First-principles data

ZrTiTe (Pnma) by r²SCAN → mean atoms-in-molecules (AIM) charge on Zr 1.02 e, mean atoms-in-molecules (AIM) charge on Ti 0.76 e, mean atoms-in-molecules (AIM) charge on Te -1.78 e
Al2Ti5N3 (R-3m, rhombohedral) by r²SCAN → mean atoms-in-molecules (AIM) charge on Al -0.84 e, mean atoms-in-molecules (AIM) charge on Ti 1.45 e, mean atoms-in-molecules (AIM) charge on N -1.86 e
AgIn2Ga2 (P4/mbm, tetragonal) by r²SCAN → mean atoms-in-molecules (AIM) charge on Ag -0.29 e, mean atoms-in-molecules (AIM) charge on In 0.25 e, mean atoms-in-molecules (AIM) charge on Ga -0.10 e
Ba6Pd2O (P21/c, monoclinic) by r²SCAN → mean atoms-in-molecules (AIM) charge on Ba 0.89 e, mean atoms-in-molecules (AIM) charge on Pd -1.91 e, mean atoms-in-molecules (AIM) charge on O -1.49 e
LaMg9Ga3 (C2/m) by r²SCAN → mean atoms-in-molecules (AIM) charge on La 1.04 e, mean atoms-in-molecules (AIM) charge on Mg 1.08 e, mean atoms-in-molecules (AIM) charge on Ga -3.29 e
Sc4Ni5Zn (P4/mmm, tetragonal) by r²SCAN → mean atoms-in-molecules (AIM) charge on Sc 1.48 e, mean atoms-in-molecules (AIM) charge on Ni -1.21 e, mean atoms-in-molecules (AIM) charge on Zn 0.09 e
Sc3Co4Al (Pmmm, orthorhombic) by r²SCAN → mean atoms-in-molecules (AIM) charge on Sc 1.42 e, mean atoms-in-molecules (AIM) charge on Co -1.40 e, mean atoms-in-molecules (AIM) charge on Al 1.33 e
K3NaFeCl6 (C2/c) by r2SCAN+U+rVV10 → mean atoms-in-molecules (AIM) charge on K 0.86 e, mean atoms-in-molecules (AIM) charge on Na 0.88 e, mean atoms-in-molecules (AIM) charge on Fe 1.35 e, mean atoms-in-molecules (AIM) charge on Cl -0.80 e
Sc2MgPt2 (P4/mbm) by r²SCAN → mean atoms-in-molecules (AIM) charge on Sc 1.64 e, mean atoms-in-molecules (AIM) charge on Mg 1.35 e, mean atoms-in-molecules (AIM) charge on Pt -2.31 e
CaPd5Sn (P4/mmm, tetragonal) by r²SCAN → mean atoms-in-molecules (AIM) charge on Ca 1.33 e, mean atoms-in-molecules (AIM) charge on Pd -0.43 e, mean atoms-in-molecules (AIM) charge on Sn 0.82 e
RbLu(SO4)2 (P2/c, monoclinic) by r²SCAN → mean atoms-in-molecules (AIM) charge on Rb 0.92 e, mean atoms-in-molecules (AIM) charge on Lu 2.33 e, mean atoms-in-molecules (AIM) charge on S 4.08 e, mean atoms-in-molecules (AIM) charge on O -1.43 e
BaLa2In2Se7 (Pbam) by r2SCAN+rVV10 → mean atoms-in-molecules (AIM) charge on Ba 1.50 e, mean atoms-in-molecules (AIM) charge on La 1.87 e, mean atoms-in-molecules (AIM) charge on In 1.13 e, mean atoms-in-molecules (AIM) charge on Se -1.07 e
Ag3SF (P21/c) by r²SCAN → mean atoms-in-molecules (AIM) charge on Ag 0.48 e, mean atoms-in-molecules (AIM) charge on S -0.66 e, mean atoms-in-molecules (AIM) charge on F -0.77 e
NbCl4 (C2/m, monoclinic) by r2SCAN+rVV10 → mean atoms-in-molecules (AIM) charge on Nb 2.11 e, mean atoms-in-molecules (AIM) charge on Cl -0.53 e
MgSeF6 (P21/c, monoclinic) by r²SCAN → mean atoms-in-molecules (AIM) charge on Mg 1.81 e, mean atoms-in-molecules (AIM) charge on Se 2.42 e, mean atoms-in-molecules (AIM) charge on F -0.71 e
Sr7Sb3N2 (I4/mmm, tetragonal) by r2SCAN+rVV10 → mean atoms-in-molecules (AIM) charge on Sr 1.38 e, mean atoms-in-molecules (AIM) charge on Sb -1.97 e, mean atoms-in-molecules (AIM) charge on N -1.87 e
Ba2Pd3InSn4 (P-4m2, tetragonal) by r²SCAN → mean atoms-in-molecules (AIM) charge on Ba 1.26 e, mean atoms-in-molecules (AIM) charge on Pd -0.84 e, mean atoms-in-molecules (AIM) charge on In 0.05 e, mean atoms-in-molecules (AIM) charge on Sn -0.01 e
C12H9InO6 (Pmc21, orthorhombic) by r2SCAN+rVV10 → mean atoms-in-molecules (AIM) charge on In 2.05 e, mean atoms-in-molecules (AIM) charge on H 0.26 e, mean atoms-in-molecules (AIM) charge on C 0.26 e, mean atoms-in-molecules (AIM) charge on O -1.26 e
Ru3Ga2Ge (Cmmm, orthorhombic) by r²SCAN → mean atoms-in-molecules (AIM) charge on Ru -0.52 e, mean atoms-in-molecules (AIM) charge on Ga 0.58 e, mean atoms-in-molecules (AIM) charge on Ge 0.38 e
Pa7Te (Fm-3m, cubic) by r²SCAN → mean atoms-in-molecules (AIM) charge on Pa 0.16 e, mean atoms-in-molecules (AIM) charge on Te -1.13 e
RbC3O3 (C2/m, monoclinic) by r²SCAN → mean atoms-in-molecules (AIM) charge on Rb 0.90 e, mean atoms-in-molecules (AIM) charge on C 0.89 e, mean atoms-in-molecules (AIM) charge on O -1.19 e
MoFe5Pt6 (Immm, orthorhombic) by r²SCAN → mean atoms-in-molecules (AIM) charge on Mo 1.04 e, mean atoms-in-molecules (AIM) charge on Fe 0.72 e, mean atoms-in-molecules (AIM) charge on Pt -0.77 e
HfPd7Ge2 (I4/mmm) by r²SCAN → mean atoms-in-molecules (AIM) charge on Hf 1.87 e, mean atoms-in-molecules (AIM) charge on Pd -0.40 e, mean atoms-in-molecules (AIM) charge on Ge 0.46 e
BaYPdTe3 (Cmcm, orthorhombic) by r2SCAN+rVV10 → mean atoms-in-molecules (AIM) charge on Ba 1.38 e, mean atoms-in-molecules (AIM) charge on Y 1.83 e, mean atoms-in-molecules (AIM) charge on Pd -0.33 e, mean atoms-in-molecules (AIM) charge on Te -0.96 e
Tl2AcBiS4 (P2/m, monoclinic) by r2SCAN+rVV10 → mean atoms-in-molecules (AIM) charge on Tl 0.60 e, mean atoms-in-molecules (AIM) charge on Bi 1.35 e, mean atoms-in-molecules (AIM) charge on Ac 2.04 e, mean atoms-in-molecules (AIM) charge on S -1.15 e
Rh2UO6 (P42/mnm) by r²SCAN → mean atoms-in-molecules (AIM) charge on Rh 1.48 e, mean atoms-in-molecules (AIM) charge on U 2.97 e, mean atoms-in-molecules (AIM) charge on O -0.99 e
Sc6Rh5Zn (Immm, orthorhombic) by r²SCAN → mean atoms-in-molecules (AIM) charge on Sc 1.56 e, mean atoms-in-molecules (AIM) charge on Rh -1.70 e, mean atoms-in-molecules (AIM) charge on Zn -0.85 e
ScMgZn2 (Cmcm, orthorhombic) by r²SCAN → mean atoms-in-molecules (AIM) charge on Sc 1.42 e, mean atoms-in-molecules (AIM) charge on Mg 1.50 e, mean atoms-in-molecules (AIM) charge on Zn -1.46 e
Cs2LiGaAs2 (Ibam) by r2SCAN+rVV10 → mean atoms-in-molecules (AIM) charge on Cs 0.68 e, mean atoms-in-molecules (AIM) charge on Li 0.87 e, mean atoms-in-molecules (AIM) charge on Ga 0.62 e, mean atoms-in-molecules (AIM) charge on As -1.43 e
Ba3ReN4 (Pmn21, orthorhombic) by r²SCAN → mean atoms-in-molecules (AIM) charge on Ba 1.26 e, mean atoms-in-molecules (AIM) charge on Re 2.20 e, mean atoms-in-molecules (AIM) charge on N -1.49 e
Zr2Ti2Zn (C2/c, monoclinic) by r²SCAN → mean atoms-in-molecules (AIM) charge on Zr 0.33 e, mean atoms-in-molecules (AIM) charge on Ti 0.38 e, mean atoms-in-molecules (AIM) charge on Zn -1.41 e
YPt3P (P4mm, tetragonal) by r²SCAN → mean atoms-in-molecules (AIM) charge on Y 1.90 e, mean atoms-in-molecules (AIM) charge on Pt -0.65 e, mean atoms-in-molecules (AIM) charge on P 0.05 e